Q: What does r²SCAN give for Nb2PtAl3 [P63/mmc]?
A: The imaginary part of the interband dielectric function at 0.5 eV is 67, the imaginary part of the interband dielectric function at 0.75 eV is 50, the imaginary part of the interband dielectric function at 1 eV is 41, the imaginary part of the interband dielectric function at 1.25 eV is 37, the imaginary part of the interband dielectric function at 1.5 eV is 25 and the imaginary part of the interband dielectric function at 2 eV is 20.

Q: What does r²SCAN give for Li$_3$Np$_2$TiS$_6$ [C2/m]?
A: The atomic volume is 20 Å³ per atom.